r2SCAN+rVV10 gives Rb2C6O4Br2·2H2O (space group P21/c, #14) an EFG V_zz (Rb) of 3.08 ×10²¹ V/m², a Rb quadrupolar asymmetry parameter η_Q of 0.71, a Rb quadrupolar coupling constant C_Q (absolute value) of 9.93 MHz, a highest-frequency Rb NQR line of 5.36 MHz, an EFG V_zz (Br) of 73.7 ×10²¹ V/m² and a Br quadrupolar asymmetry parameter η_Q of 0.07. r2SCAN+rVV10 predicts that Cu2GaTe2Se (space group Cc) has an EFG V_zz (Ga) of -2.48 ×10²¹ V/m², a Ga quadrupolar asymmetry parameter η_Q of 0.75, a Ga quadrupolar coupling constant C_Q (absolute value) of 10.3 MHz, a highest-frequency Ga NQR line of 5.59 MHz, an EFG V_zz (Se) of -14.1 ×10²¹ V/m² and a Se quadrupolar asymmetry parameter η_Q of 0.84. DFT-r2SCAN gives Pd4Au3Zn2 (space group C2/m, #12) an EFG V_zz (Zn) of 1.50 ×10²¹ V/m², a Zn quadrupolar asymmetry parameter η_Q of 0.10, a Zn quadrupolar coupling constant C_Q (absolute value) of 4.42 MHz and a highest-frequency Zn NQR line of 1.32 MHz. r2SCAN+rVV10 predicts that Cd2SbAt (space group I-42d, #122) has an EFG V_zz (Cd) of -20.3 ×10²¹ V/m², a Cd quadrupolar asymmetry parameter η_Q of 0.33, an EFG V_zz (Sb) of 0.51 ×10²¹ V/m², a Sb quadrupolar asymmetry parameter η_Q of 0.00, a Sb quadrupolar coupling constant C_Q (absolute value) of 6.66 MHz and a highest-frequency Sb NQR line of 2.00 MHz. r2SCAN+U gives Np(SO4)2 (space group C2/m, #12) an EFG V_zz (S) of -2.18 ×10²¹ V/m², a S quadrupolar asymmetry parameter η_Q of 0.10, a S quadrupolar coupling constant C_Q (absolute value) of 3.66 MHz and a highest-frequency S NQR line of 1.83 MHz. r2SCAN+rVV10 gives AsI3F6 (space group P-1, #2) an EFG V_zz (As) of -2.06 ×10²¹ V/m², an As quadrupolar asymmetry parameter η_Q of 0.43, an As quadrupolar coupling constant C_Q (absolute value) of 15.5 MHz and a highest-frequency As NQR line of 7.99 MHz. DFT-r2SCAN gives Bi2MnRhO8 (space group Cmmm, #65) an EFG V_zz (Bi) of 8.86 ×10²¹ V/m², a Bi quadrupolar asymmetry parameter η_Q of 0.15, a Bi quadrupolar coupling constant C_Q (absolute value) of 90.4 MHz, a highest-frequency Bi NQR line of 15.0 MHz, an EFG V_zz (Mn) of 3.66 ×10²¹ V/m² and a Mn quadrupolar asymmetry parameter η_Q of 0.61. DFT-r2SCAN gives Mg4Au2Sn (space group R-3m, #166) an EFG V_zz (Sn) of 9.82 ×10²¹ V/m² and a Sn quadrupolar asymmetry parameter η_Q of 0.00. r2SCAN+U predicts that Ag2Ni2AsO6 (space group C2/m, #12) has an EFG V_zz (Ag) of -14.9 ×10²¹ V/m², an Ag quadrupolar asymmetry parameter η_Q of 0.19, an EFG V_zz (Ni) of 1.03 ×10²¹ V/m², a Ni quadrupolar asymmetry parameter η_Q of 0.01, a Ni quadrupolar coupling constant C_Q (absolute value) of 4.02 MHz and a highest-frequency Ni NQR line of 2.01 MHz. DFT-r2SCAN gives LiCmCl4 (space group I41/a, #88) an EFG V_zz (Li) of 0.086 ×10²¹ V/m², a Li quadrupolar asymmetry parameter η_Q of 0.00, a Li quadrupolar coupling constant C_Q (absolute value) of 0.084 MHz, a highest-frequency Li NQR line of 0.042 MHz, an EFG V_zz (Cl) of -6.14 ×10²¹ V/m² and a Cl quadrupolar asymmetry parameter η_Q of 0.44. DFT-r2SCAN gives LaCeZn2As2O2 (space group P4mm, #99) an EFG V_zz (La) of 7.95 ×10²¹ V/m², a La quadrupolar asymmetry parameter η_Q of 0.00, a La quadrupolar coupling constant C_Q (absolute value) of 39.6 MHz, a highest-frequency La NQR line of 8.49 MHz, an EFG V_zz (Zn) of -0.79 ×10²¹ V/m² and a Zn quadrupolar asymmetry parameter η_Q of 0.68. r2SCAN+rVV10 predicts that C18H12Cl2N2O4 (space group P-1, #2) has an EFG V_zz (N) of 2.34 ×10²¹ V/m², a N quadrupolar asymmetry parameter η_Q of 0.67, a N quadrupolar coupling constant C_Q (absolute value) of 1.15 MHz, a highest-frequency N NQR line of 1.06 MHz, an EFG V_zz (Cl) of 34.2 ×10²¹ V/m² and a Cl quadrupolar asymmetry parameter η_Q of 0.09. r2SCAN+rVV10 predicts that Rb2CoTe2 (space group Ibam, #72) has an EFG V_zz (Rb) of -2.01 ×10²¹ V/m², a Rb quadrupolar asymmetry parameter η_Q of 0.70, a Rb quadrupolar coupling constant C_Q (absolute value) of 6.49 MHz, a highest-frequency Rb NQR line of 3.50 MHz, an EFG V_zz (Co) of 1.39 ×10²¹ V/m² and a Co quadrupolar asymmetry parameter η_Q of 0.72. DFT-r2SCAN predicts that Y8SiP3Se4 (space group R-3m, #166) has an EFG V_zz (Si) of 0.19 ×10²¹ V/m², a Si quadrupolar asymmetry parameter η_Q of 0.00, an EFG V_zz (P) of 0.49 ×10²¹ V/m² and a P quadrupolar asymmetry parameter η_Q of 0.81. r2SCAN+rVV10 predicts that Ba2Pd4AgBi3 (space group P-4m2) has an EFG V_zz (Ba) of 1.26 ×10²¹ V/m², a Ba quadrupolar asymmetry parameter η_Q of 0.38, a Ba quadrupolar coupling constant C_Q (absolute value) of 7.16 MHz, a highest-frequency Ba NQR line of 3.67 MHz, an EFG V_zz (Ag) of 6.71 ×10²¹ V/m² and an Ag quadrupolar asymmetry parameter η_Q of 0.00. DFT-r2SCAN gives MgAu4Zn2 (space group I4/mmm, #139) an EFG V_zz (Mg) of 1.39 ×10²¹ V/m², a Mg quadrupolar asymmetry parameter η_Q of 0.00, a Mg quadrupolar coupling constant C_Q (absolute value) of 6.67 MHz, a highest-frequency Mg NQR line of 2.00 MHz, an EFG V_zz (Zn) of 0.79 ×10²¹ V/m² and a Zn quadrupolar asymmetry parameter η_Q of 0.35. DFT-r2SCAN gives Hf2GaAl3 (space group R-3m, #166) an EFG V_zz (Hf) of -1.34 ×10²¹ V/m², a Hf quadrupolar asymmetry parameter η_Q of 0.00, a Hf quadrupolar coupling constant C_Q (absolute value) of 110 MHz, a highest-frequency Hf NQR line of 23.5 MHz, an EFG V_zz (Ga) of 0.88 ×10²¹ V/m² and a Ga quadrupolar asymmetry parameter η_Q of 0.00. r2SCAN+rVV10 gives C10H24CuN4O14 (space group P-1, #2) an EFG V_zz (Cu) of -17.9 ×10²¹ V/m², a Cu quadrupolar asymmetry parameter η_Q of 0.21, a Cu quadrupolar coupling constant C_Q (absolute value) of 95.0 MHz and a highest-frequency Cu NQR line of 47.8 MHz. r2SCAN+rVV10 predicts that Sn2Bi (space group Fmmm, #69) has an EFG V_zz (Bi) of -14.7 ×10²¹ V/m², a Bi quadrupolar asymmetry parameter η_Q of 0.48, a Bi quadrupolar coupling constant C_Q (absolute value) of 150 MHz and a highest-frequency Bi NQR line of 24.4 MHz. DFT-r2SCAN predicts that FrLiBeF4 (space group P21/c, #14) has an EFG V_zz (Be) of -0.013 ×10²¹ V/m², a Be quadrupolar asymmetry parameter η_Q of 0.90, a Be quadrupolar coupling constant C_Q (absolute value) of 0.016 MHz and a highest-frequency Be NQR line of 0.009 MHz. DFT-r2SCAN gives LaY4Pd5 (space group P4/mmm, #123) an EFG V_zz (La) of -11.4 ×10²¹ V/m², a La quadrupolar asymmetry parameter η_Q of 0.00, a La quadrupolar coupling constant C_Q (absolute value) of 57.0 MHz and a highest-frequency La NQR line of 12.2 MHz. DFT-r2SCAN gives Zr9TiIn2 (space group P4/mmm, #123) an EFG V_zz (Ti) of -2.17 ×10²¹ V/m², a Ti quadrupolar asymmetry parameter η_Q of 0.00, a Ti quadrupolar coupling constant C_Q (absolute value) of 12.9 MHz, a highest-frequency Ti NQR line of 2.77 MHz, an EFG V_zz (In) of 2.58 ×10²¹ V/m² and an In quadrupolar asymmetry parameter η_Q of 0.00. DFT-r2SCAN predicts that BaMg2RuGa (space group P4/mmm) has an EFG V_zz (Ga) of -17.0 ×10²¹ V/m², a Ga quadrupolar asymmetry parameter η_Q of 0.00, a Ga quadrupolar coupling constant C_Q (absolute value) of 70.1 MHz and a highest-frequency Ga NQR line of 35.1 MHz. r2SCAN+rVV10 gives Dy2CdTe4 (space group Fd-3m, #227) an EFG V_zz (Cd) of 0.00 ×10²¹ V/m², an EFG V_zz (Te) of 19.1 ×10²¹ V/m² and a Te quadrupolar asymmetry parameter η_Q of 0.00. DFT-r2SCAN gives CoNi3 (space group I4/mmm, #139) an EFG V_zz (Co) of -0.96 ×10²¹ V/m², a Co quadrupolar asymmetry parameter η_Q of 0.00, a Co quadrupolar coupling constant C_Q (absolute value) of 9.70 MHz and a highest-frequency Co NQR line of 2.08 MHz. DFT-r2SCAN gives CsCo2As2 (space group I4/mmm, #139) an EFG V_zz (Cs) of -11.3 ×10²¹ V/m², a Cs quadrupolar asymmetry parameter η_Q of 0.00, a Cs quadrupolar coupling constant C_Q (absolute value) of 0.935 MHz, a highest-frequency Cs NQR line of 0.200 MHz, an EFG V_zz (Co) of -1.62 ×10²¹ V/m² and a Co quadrupolar asymmetry parameter η_Q of 0.00. DFT-r2SCAN predicts that Cu2SBr2 (space group C2/m, #12) has an EFG V_zz (S) of 16.7 ×10²¹ V/m², a S quadrupolar asymmetry parameter η_Q of 0.25, a S quadrupolar coupling constant C_Q (absolute value) of 28.1 MHz and a highest-frequency S NQR line of 14.2 MHz. r2SCAN+rVV10 predicts that Na2Sr2US6 (space group C2/m, #12) has an EFG V_zz (Na) of -0.48 ×10²¹ V/m², a Na quadrupolar asymmetry parameter η_Q of 0.46, a Na quadrupolar coupling constant C_Q (absolute value) of 1.21 MHz, a highest-frequency Na NQR line of 0.628 MHz, an EFG V_zz (Sr) of 3.50 ×10²¹ V/m² and a Sr quadrupolar asymmetry parameter η_Q of 0.02. DFT-r2SCAN predicts that Rb2AsO3F (space group Pnma, #62) has an EFG V_zz (As) of 23.5 ×10²¹ V/m², an As quadrupolar asymmetry parameter η_Q of 0.03, an As quadrupolar coupling constant C_Q (absolute value) of 177 MHz, a highest-frequency As NQR line of 88.3 MHz, an EFG V_zz (F) of 15.1 ×10²¹ V/m² and a F quadrupolar asymmetry parameter η_Q of 0.02. DFT-r2SCAN predicts that MgRhPt2B (space group P4/mmm) has an EFG V_zz (B) of -0.10 ×10²¹ V/m², a B quadrupolar asymmetry parameter η_Q of 0.00, a B quadrupolar coupling constant C_Q (absolute value) of 0.093 MHz and a highest-frequency B NQR line of 0.047 MHz. DFT-r2SCAN predicts that LiTe2F9 (space group P-1, #2) has an EFG V_zz (Li) of 0.07 ×10²¹ V/m², a Li quadrupolar asymmetry parameter η_Q of 0.67, a Li quadrupolar coupling constant C_Q (absolute value) of 0.068 MHz and a highest-frequency Li NQR line of 0.036 MHz. DFT-r2SCAN gives Fe5CuAl6 (space group Cmmm, #65) an EFG V_zz (Cu) of 2.92 ×10²¹ V/m², a Cu quadrupolar asymmetry parameter η_Q of 0.29, a Cu quadrupolar coupling constant C_Q (absolute value) of 15.5 MHz and a highest-frequency Cu NQR line of 7.88 MHz.